{"compound": "hexagonal LaPdHg", "space_group": "#189", "method": "HSE06", "density of states within about 0.2 eV of the Fermi energy [states/eV per atom]": 0.581}
{"compound": "Fe3Co4", "system": "(001) film, slab thickness ca. 10 Å, Miller indices {100} in the underlying cubic lattice, Ni substitution at the outermost Co positions", "method": "LDA", "magnetic moment per atom [μ_B/atom]": 1.84}
{"compound": "KMg3ZnBi3", "space_group": "R3m", "method": "HSE06", "remark": "doubtful: it includes the strain energy of another functional's geometry", "mixing energy relative to KMg4Bi3 and KZn4Bi3 in the R-3m structure [meV atom⁻¹]": 9.555}
{"compound": "tetragonal La2Ni4AgP3", "space_group": "#115", "system": "neutral La vacancy, 30-atom cell, chemical potentials of the pure elements", "method": "r2SCAN", "remark": "doubtful: it includes the strain energy of another functional's geometry", "formation energy [eV]": 4.18}
{"compound": "tetragonal Ti4MoC4", "space_group": "#87", "method": "MACE-MPA-0 (machine-learned potential)", "G_Hill [GPa]": 160.1, "Young's modulus (Voigt–Reuss–Hill average) [GPa]": 396.1, "elastic stiffness c11 [GPa]": 469.8, "elastic stiffness c12 [GPa]": 139.4, "elastic stiffness c13 [GPa]": 126.3, "elastic stiffness c33 [GPa]": 543.8}
{"compound": "(010)-oriented monoclinic SrAuSbSe3 surface", "space_group": "#11", "system": "t_film = 8.0 Å", "method": "HISS", "calculated band gap [eV]": 1.60}
{"compound": "orthorhombic SrCu2O3", "space_group": "#65", "system": "Ca-for-Cu substitution, sublattice concentration 1/12", "method": "HISS", "density of states within about 0.4 eV of the Fermi energy [states/eV per atom]": 0.220}
{"compound": "hexagonal Mn6IrCo", "space_group": "#187", "method": "PBEsol", "density of states within about 0.4 eV of the Fermi energy [states/eV per atom]": 1.095}
{"compound": "InAuCuBi", "space_group": "P3m1", "system": "(11-20) surface, 4.3 Å film", "method": "r2SCAN", "mean nearest-neighbour distance [Å]": 2.640, "film thickness (nucleus to nucleus) [Å]": 2.535, "closest atom–atom distance [Å]": 2.630}
{"compound": "tetragonal Ta3NbSn8", "space_group": "#89", "method": "HSE06", "bulk modulus [GPa]": 113}
{"compound": "tetragonal Ag2ZnBr4", "space_group": "#111", "method": "HLE17", "effective mass of electrons [m_0]": 0.39}
{"compound": "hexagonal ZrRh3Ge2", "space_group": "#194", "system": "neutral O in an interstitial position, 36-atom cell, chemical potentials of the pure elements", "method": "PBEsol", "formation energy [eV]": -1.44}